Mg4InGa (C2/m)
functional: r2SCAN
interband contribution to ε2 at 3 eV: 5.9
interband contribution to ε2 at 5 eV: 1.0

BaGaSn2 (P21/m)
functional: r2SCAN
interband contribution to ε2 at 0.5 eV: 26
interband contribution to ε2 at 0.75 eV: 19
interband contribution to ε2 at 1 eV: 18
interband contribution to ε2 at 1.25 eV: 17
interband contribution to ε2 at 1.5 eV: 17
interband contribution to ε2 at 2 eV: 22

CaIrZn (C2/m)
functional: r2SCAN
interband contribution to ε2 at 3 eV: 13
interband contribution to ε2 at 5 eV: 5.6

MnFe3 (Imm2)
functional: r2SCAN
interband contribution to ε2 at 3 eV: 14
interband contribution to ε2 at 5 eV: 6.3

YMo2Al4 (I4/mmm)
functional: r2SCAN
interband contribution to ε2 at 3 eV: 13
interband contribution to ε2 at 5 eV: 13

Sc2Ni3Si5 (Cmc21)
functional: r2SCAN
interband contribution to ε2 at 3 eV: 18
interband contribution to ε2 at 5 eV: 12

Pu3Co (Cmcm)
functional: r2SCAN
interband contribution to ε2 at 3 eV: 17
interband contribution to ε2 at 5 eV: 7.8

In7Ga5 (Pmm2)
functional: r2SCAN
interband contribution to ε2 at 3 eV: 4.5
interband contribution to ε2 at 5 eV: 0.98

ScNiSn2 (Cmcm)
functional: r2SCAN
interband contribution to ε2 at 0.5 eV: 22
interband contribution to ε2 at 0.75 eV: 24
interband contribution to ε2 at 1 eV: 28
interband contribution to ε2 at 1.25 eV: 29
interband contribution to ε2 at 1.5 eV: 25
interband contribution to ε2 at 2 eV: 21

Sc2BiN (P4/nmm)
functional: r2SCAN
interband contribution to ε2 at 0.5 eV: 29
interband contribution to ε2 at 0.75 eV: 17
interband contribution to ε2 at 1 eV: 20
interband contribution to ε2 at 1.25 eV: 15
interband contribution to ε2 at 1.5 eV: 13
interband contribution to ε2 at 2 eV: 12

LaRhIr2Ga4 (R-3m)
functional: r2SCAN
interband contribution to ε2 at 0.5 eV: 41
interband contribution to ε2 at 0.75 eV: 32
interband contribution to ε2 at 1 eV: 27
interband contribution to ε2 at 1.25 eV: 30
interband contribution to ε2 at 1.5 eV: 22
interband contribution to ε2 at 2 eV: 16

Cu6Si (R-3m)
functional: r2SCAN
interband contribution to ε2 at 0.5 eV: 53
interband contribution to ε2 at 0.75 eV: 14
interband contribution to ε2 at 1 eV: 12
interband contribution to ε2 at 1.25 eV: 13
interband contribution to ε2 at 1.5 eV: 9.0
interband contribution to ε2 at 2 eV: 7.7